## rhombohedral Sc4Zn3Al (space group R-3m, rhombohedral)
PBEsol results
resistivity ρ at 300 K: 33 μΩ·cm

## cubic V6CuPd (space group Pm-3, cubic)
r2SCAN results
remark: doubtful
resistivity ρ at 300 K: 170 μΩ·cm

## orthorhombic TiTaSi4 (space group F222, orthorhombic)
r2SCAN results
resistivity ρ at 300 K: 12 μΩ·cm

## hexagonal Nb4WC2N3 (space group P-6m2, hexagonal)
PBEsol results
resistivity ρ at 300 K: 26 μΩ·cm

## rhombohedral LuZrPSe (space group R3m, rhombohedral)
PBEsol results
resistivity ρ at 300 K: 45 μΩ·cm

## NiSi2 (space group Fm-3m), +1% uniaxial strain along [110]
r2SCAN results
resistivity ρ at 300 K: 12 μΩ·cm
observed: unstrained NiSi2 (Fm-3m): resistivity 50 μΩ cm

## tetragonal NbCoSi (space group P4/nmm, tetragonal)
r2SCAN results
resistivity ρ at 300 K: 26 μΩ·cm

## D019 YAl3 (space group P63/mmc)
r2SCAN results
resistivity ρ at 300 K: 16 μΩ·cm

## fcc Al
r2SCAN results
resistivity ρ at 300 K: 2 μΩ·cm
observed: resistivity 2.65 μΩ cm (293 K)

## tetragonal Ti2Pd2Cu2InAl (space group P-4m2, tetragonal)
PBEsol results
resistivity ρ at 300 K: 44 μΩ·cm

## hexagonal Ta2NiAl3 (space group P63/mmc, hexagonal)
PBEsol results
resistivity ρ at 300 K: 17 μΩ·cm

## Rh3In (space group Pm-3m), on the lattice of Pt3In
r2SCAN results
resistivity ρ at 300 K: 34 μΩ·cm

## cubic CaLaCd2 (space group Fm-3m, cubic)
r2SCAN results
resistivity ρ at 300 K: 30 μΩ·cm

## cubic ordered Ti0.5Zr0.5Zn (space group Fm-3m, cubic), at the lattice parameters of HfZrZn2
r2SCAN results
remark: doubtful
resistivity ρ at 300 K: 35 μΩ·cm

## tetragonal Nb2TiMo2 (space group I4/mmm, tetragonal)
r2SCAN results
resistivity ρ at 300 K: 36 μΩ·cm

## hexagonal PtPd3 (space group P-6m2, hexagonal), at the lattice parameters of PtAu3
PBEsol results
resistivity ρ at 300 K: 33 μΩ·cm